Q: What does DFT-PBEsol give for Ge1 S1 Se1 Sr1 (space group P4/mmm, tetragonal)?
A: The elastic tensor component C13 is 16.97 GPa, the elastic tensor component C33 is 152.8 GPa, the elastic tensor component C44 is 17.12 GPa, the Poisson's ratio from the Hill-averaged bulk and shear moduli is 0.267, the polycrystalline P-wave velocity is 4.654 km/s and the polycrystalline transverse sound velocity is 2.623 km/s.

Q: What does hybrid DFT (HSE06) give for Al4 As1 In1 P4 (space group R3m, rhombohedral)?
A: The calculated minimum direct band gap is 2.804 eV.